First-principles data

r²SCAN+rVV10 predicts that wurtzite AlN with Zn on 25% of the cation sites and Ti on 25% of the cation sites (stress-free, one quasi-random Al24Zn12Ti12N48 cell) has a mean Born effective charge of Al (perpendicular to c) of 2.75 e, a mean Born effective charge of Al (along c) of 2.86 e, a mean Born effective charge of Zn (perpendicular to c) of 1.91 e, a mean Born effective charge of Zn (along c) of 2.07 e, a mean Born effective charge of Ti (perpendicular to c) of 3.55 e and a mean Born effective charge of Ti (along c) of 3.81 e.

r²SCAN+rVV10 predicts that the reaction Ru(tmm)(CO)3 → Ru(tmm)(CO)2* + CO* (Ru(tmm)(CO)3 = tricarbonyl(trimethylenemethane)ruthenium) at a full inhibitor layer of pyridine (bound by pyridine → C5H4N* + ½ H2; 4.5 per nm²) on pristine TiN(100) (1.78 nm² cell) (remark: not checked against measurements) has a reaction energy (from the separated reactants to the adsorbed products) of 1.05 eV.

r²SCAN+rVV10 predicts that the reaction HfI4 → HfI4* (between the inhibitors) at a full inhibitor layer of (dimethylamino)trimethylsilane (bound by SiMe3(NMe2) + H* → SiC3H9* + C2H7N; 2.5 per nm²), less one molecule per cell, on amorphous HfO2 with 6.7 OH per nm² (1.19 nm² cell) (remark: not checked against measurements; a higher saddle may lie on the way; a lower path may exist; one patch of a glass that a learned potential made; the top may be a constrained point on the way into the layer) has a transition-state energy (relative to the separated reactants) of -0.59 eV and an activation barrier (from the adsorbed state) of 0.80 eV.

ωB97M-V//r²SCAN+rVV10 predicts that the reaction Al* + 3 F* + 3 Si(CH3)3(OCH3)(g) → Al vacancy + Al(OCH3)3(g) + 3 SiF(CH3)3(g) at a top Al atom (originally bonded to 3 F and 3 O) on fluorinated (0001)-oriented alpha-phase Al2O3, fluorine areal density 10.2×10¹⁴ cm⁻² (in a rebuilt form of the surface, 1.37 nm² cell) (remark: r2SCAN+rVV10 missed its lab check on which materials etch; the starting site has a lower form; the surface has many rebuilt forms, and lower ones may exist) has an overall reaction energy per atom removed of 4.53 eV.

transition-state theory on rev-vdW-DF2//r²SCAN+rVV10 gives the etch step *Al + *NH2 + HF(g) → *Al-F + NH3(g) (HF turning NH2 into NH3) on AlN(10-10), with one NH2 on each top Al and one H on each top N (0.93 nm² cell) (remark: not checked against measurements; a higher saddle may lie on the way; the saddle covers only a later part of the step) a log10 of the rate of crossing the barrier in s⁻¹ (from the gas at 1 Torr, per free site, 600 °C) of 4.1, a log10 of the rate constant of crossing the barrier in s⁻¹ (from the start of the path, 25 °C) of 2.0, a log10 of the rate constant of crossing the barrier in s⁻¹ (from the start of the path, 250 °C) of 6.6 and a log10 of the rate constant of crossing the barrier in s⁻¹ (from the start of the path, 600 °C) of 9.1.

r²SCAN on r²SCAN+rVV10 geometries gives a surface Mo atom (bonded to 10 Mo, and to O of the adsorbate; 0.1 Å above the adsorbate-free surface's top heavy atom; one of 3 alike) beside intact adsorbed acetic acid on bare Mo(110) slab (coverage 0.89 per nm²) a Bader charge of Mo (ground state) of 0.20 e, a Bader charge of Mo (with the core hole, counting its charge) of -0.23 e and a range of the initial-state Mo 3d5/2 shifts over the like atoms (highest less lowest) of 0.08 eV.

DFT-r2SCAN predicts that an O atom (bonded to 2 In and 1 Ga at 1.84 to 2.14 Å) in underdense amorphous InGaZnO4 of density 5.24 g/cm³ (defect-free, quenched sample 7) (remark: such values missed their lab check; a learned potential made the glass) has a quadrupole coupling C_Q of ¹⁷O of 5.04 MHz and a field-gradient asymmetry η of 0.66.

HSE06 on r²SCAN geometries predicts that an In atom (bonded to 5 O; 3.10 Å from the defect) at an O vacancy holding two H (charge 0; as two H on metals; the missing O was bonded to 1 In, 2 Ga and 1 Zn; nearest metals Ga at 1.8 Å, Ga at 2.1 Å, In at 2.1 Å, Zn at 2.6 Å and Zn at 3.6 Å) in non-crystalline In–Ga–Zn oxide with [In]:[Ga]:[Zn] = 1:2:1 (remark: such values missed their lab check, which had only other elements; a learned potential made the glass) has a quadrupole coupling C_Q of ¹¹⁵In of 263 MHz.

r²SCAN+rVV10 predicts that a Ga atom (bonded to 3 F, and to O of the surface) of intact adsorbed GaF3 on α-cristobalite SiO2(101) surface with 4.9 single silanol groups per nm² (coverage 0.61 per nm²) has a shortest bond length Ga-F of 1.73 Å, a longest bond length Ga-F of 1.76 Å, a bond length Ga-O (to the surface) of 1.97 Å and a height above the adsorbate-free surface's top heavy atom of 1.6 Å.

r²SCAN ΔSCF predicts that a complex of a Se substitutional and a H interstitial in c-silicon (charge +1, atom: Se with 4 Si at 2.44 to 3.15 Å, part of the defect) (remark: such values missed their lab check, which had only other elements; one k-point can split like atoms by about 0.3 eV) has an initial-state part of the Se 3d shift (relative to Se on Si's site at charge 0) of 0.29 eV.

PBEsol ΔSCF on r²SCAN+rVV10 geometries gives a surface Co atom (bonded to 7 Si, and to Hf of the adsorbate; 0.6 Å below the adsorbate-free surface's top heavy atom; one of 3 alike) beside reacted HfCl4 (split into Cl3Hf (on Co and Si) and Cl (on Co and Si)) on CoSi2(111) without adsorbates, its outer trilayer consisting of one Co plane between two Si planes (coverage 0.91 per nm²) (remark: its lab check passed, but had no case like this; other products may be lower) a core-level Co 2p3/2 binding-energy shift (relative to the substrate's own line) of -0.11 eV.

r²SCAN+rVV10 gives the etch step F2(g) → F (on 1 O and 2 Ti) + F (on 1 Ti) (F2 breaking its F-F bond) on pristine anatase TiO2(001) (1.28 nm² cell) a zero-point correction to the reaction energy (from the separated reactants to the product) of 0.05 eV.